Calculated properties

crystal & case & theory & remark & orientationally averaged ε$_{∞}$ \\
\hline
tetragonal (P42/nmc) HfO2 with In on 12.5% of the cation sites and compensating vacancies on 3.12% of the O sites & stress-free, one quasi-random Hf28In4O62 cell & DFT (PBEsol) & not checked against measurements; the tetragonal cell is distorted, and is tetragonal only on average; the cell is held, and may deform if free & 5.12 \\